DFT results

According to r²SCAN, the Al$_{3}$Rh$_{2}$Nb(110) surface (P4/mmm, tetragonal) (6.2 Å slab) has a surface energy of 2.1 J/m2.
According to r2SCAN+rVV10, the (11-20) surface of Ag2PbMnCl6 (R-3) (13.3 Å film) (remark: doubtful: it includes the strain energy of another functional's geometry) has a surface energy of 0.3 J/m2.
According to PET-OMat-S (machine-learned potential), the RhGe$_{4}$(10$\bar{1}$0) surface (P3$_{1}$21, trigonal) (3.6 Å slab) has a surface energy of 0.9 J/m2.
At the r²SCAN level, the (010) surface of CaNb2O6 (C2/m) (3.8 Å film) shows a surface energy of 0.8 J/m2.
According to GGA-PBEsol, the (010) surface of Ba2Se3 (P-1) (4.9 Å film) has a surface energy of 0.5 J/m2.
At the r²SCAN level, the Ni$_{2}$Ti$_{3}$Si$_{4}$(001) surface (C2/m, monoclinic) (13.6 Å slab) shows a surface energy of 1.7 J/m2.
At the r²SCAN level, the In$_{5}$Ni$_{2}$Zr(100) surface (I4/mmm, tetragonal) (8.6 Å slab) shows a surface energy of 1.1 J/m2.
According to GGA-PBEsol, the (110) surface of Al2SiS (I-42d) (11.7 Å film) has a surface energy of 0.8 J/m2.
At the HSE level, the NbTaGe$_{4}$(100) surface (C2/m, monoclinic) (8.5 Å slab) (remark: doubtful: it includes the strain energy of another functional's geometry) shows a surface energy of 1.4 J/m2.
At the GGA-PBEsol level, the Ir$_{3}$W(111) surface (Pm$\bar{3}$m, cubic) (8.9 Å slab) shows a surface energy of 2.7 J/m2.
According to r²SCAN, the (100) surface of LaRhSb2 (P4/nmm) (13.1 Å film) has a surface energy of 0.8 J/m2.
According to r2SCAN+D3(BJ), the RuLaSbO$_{6}$(11$\bar{2}$0) surface (P312, trigonal) (10.5 Å slab) (remark: doubtful: it includes the strain energy of another functional's geometry) has a surface energy of 1.5 J/m2.
At the HISS level, the (100) surface of CrPtNi3 (C2/m) (19.0 Å film) (remark: doubtful: it includes the strain energy of another functional's geometry) shows a surface energy of 2.0 J/m2.
According to MACE-MPA-0 (machine-learned potential), the HfIn$_{2}$Cl$_{2}$Br$_{4}$(001) surface (C2/m, monoclinic) (17.9 Å slab) has a surface energy of 0.0 J/m2.
At the r²SCAN level, the InIr$_{4}$Sc$_{5}$(101) surface (P4/mmm, tetragonal) (9.2 Å slab) shows a surface energy of 2.1 J/m2.
According to HSE, the Sn$_{2}$Pt$_{3}$(110) surface (Pnma, orthorhombic) (8.9 Å slab) (remark: doubtful: it includes the strain energy of another functional's geometry) has a surface energy of 1.2 J/m2.
According to HSE, the Al$_{2}$NiPd$_{6}$(010) surface (Fmmm, orthorhombic) (10.3 Å slab) (remark: doubtful: it includes the strain energy of another functional's geometry) has a surface energy of 1.3 J/m2.
At the HSE level, the NaBC(11$\bar{2}$0) surface (P6$_{3}$/mmc, hexagonal) (5.6 Å slab) shows a surface energy of 1.5 J/m2.
At the r2SCAN+D4 level, the BiKTe$_{2}$(11$\bar{2}$0) surface (R$\bar{3}$m, rhombohedral) (9.0 Å slab) shows a surface energy of 0.3 J/m2.
According to LDA, the Sc$_{4}$STe$_{5}$(010) surface (C2/m, monoclinic) (7.8 Å slab) (remark: doubtful: it includes the strain energy of another functional's geometry) has a surface energy of 0.7 J/m2.
According to r²SCAN, the SnPt$_{4}$(100) surface (I4/m, tetragonal) (9.4 Å slab) has a surface energy of 1.5 J/m2.
According to r²SCAN, the Sn$_{3}$In$_{8}$(110) surface (C2/m, monoclinic) (8.7 Å slab) has a surface energy of 0.3 J/m2.
At the PBEsol+D3 level, the Al$_{2}$BP$_{2}$As(100) surface (I$\bar{4}$m2, tetragonal) (7.3 Å slab) (remark: doubtful: it includes the strain energy of another functional's geometry) shows a surface energy of 1.0 J/m2.
At the MS-B86bl level, the (100) surface of LaRhAsF (P4/nmm) (12.0 Å film) (remark: doubtful: it includes the strain energy of another functional's geometry) shows a surface energy of 0.8 J/m2.
At the mBEEF level, the IrTa(100) surface (Pmma, orthorhombic) (6.9 Å slab) (remark: doubtful: it includes the strain energy of another functional's geometry) shows a surface energy of 2.7 J/m2.
At the HSE level, the HfCa$_{2}$O$_{4}$(100) surface (Pbam, orthorhombic) (8.5 Å slab) shows a surface energy of 1.5 J/m2.
At the HISS level, the (10-10) surface of Y4Ag2ZnAl (R-3m) (7.3 Å film) (remark: doubtful: it includes the strain energy of another functional's geometry) shows a surface energy of 1.3 J/m2.
At the r²SCAN level, the (010) surface of HfSb2 (Pnnm) (18.7 Å film) shows a surface energy of 0.9 J/m2.
According to MACE-MPA-0 (machine-learned potential), the (11-20) surface of TiV2C2 (R-3m) (10.3 Å film) has a surface energy of 2.9 J/m2.
At the r²SCAN level, the AlIn$_{2}$Sb$_{3}$(100) surface (Pmmn, orthorhombic) (5.0 Å slab) (remark: doubtful: it includes the strain energy of another functional's geometry) shows a surface energy of 0.3 J/m2.
At the GGA-PBEsol level, the TcCs$_{2}$Br$_{4}$I$_{2}$(100) surface (I4/mmm, tetragonal) (7.8 Å slab) shows a surface energy of 0.1 J/m2.
At the r2SCAN+rVV10 level, the Ga$_{2}$Ni$_{4}$Sr(101) surface (I4/mcm, tetragonal) (10.5 Å slab) shows a surface energy of 1.5 J/m2.